First-principles data

Within r²SCAN on HSE06 geometries, Ba on Hf's site next to S on O's site in monoclinic HfO2 (P21/c) (charge -1, spin 1/2, on the O site with 3 Hf at a mean 2.08 Å, about C1 symmetry, nucleus: Ba with 6 O at 2.36 to 2.61 Å and 1 S at 2.97 Å, part of the defect, 2.97 Å from the atom with the most spin) (remark: this charge is never the stable one; the isotropic part lacks core polarization) is found to have an isotropic ¹³⁷Ba hyperfine coupling a of 54.7 MHz and an anisotropic ¹³⁷Ba hyperfine parameter b (A∥ = a + 2b) of 20.0 MHz.